Task: estimate the PBEsol result for Pr3 Sb1 Te2 (Immm, No. 71).
Answer: formation energy per atom -1.41 eV atom⁻¹

Q: What does HSE06 give for N3 Ta1 Zn2 (Cmc21, No. 36)?
A: The formation energy per atom is -0.58 eV atom⁻¹.

Q: What does r2SCAN give for In2 O5 Pb1 (Cmcm, No. 63)?
A: The formation energy per atom is -1.47 eV atom⁻¹.

Q: What does r2SCANh give for Al1 Cu1 Ge1 Se4 (I-4, No. 82)?
A: The formation energy per atom is -0.61 eV atom⁻¹.

Task: estimate the r2SCANh result for Al1 N1 O1 Zn1 (Pca21, No. 29).
Answer: formation energy per atom -1.71 eV atom⁻¹

Q: What does r2SCAN give for O2 Rb1 Sc1 (P63/mmc, No. 194)?
A: The formation energy per atom is -2.94 eV atom⁻¹.

Task: estimate the r2SCAN result for Al1 Co6 Fe5 (P-3m1, No. 164).
Answer: formation energy per atom -0.28 eV atom⁻¹

Task: estimate the r2SCAN result for Ge1 Sc1 Ta1 (I4/mmm, No. 139).
Answer: formation energy per atom -0.64 eV atom⁻¹

Task: estimate the r2SCAN result for Ge1 O8 Ti3 (C222, No. 21).
Answer: formation energy per atom -2.93 eV atom⁻¹

Task: estimate the r2SCAN result for Fe4 Pt1 (I4/m, No. 87).
Answer: formation energy per atom -0.17 eV atom⁻¹

Task: estimate the r2SCAN+U result for O7 Ti2 V2 (P-1, No. 2).
Answer: formation energy per atom -2.94 eV atom⁻¹

Q: What does r2SCAN+rVV10 give for As2 In2 Rb3 (Immm, No. 71)?
A: The formation energy per atom is -0.49 eV atom⁻¹.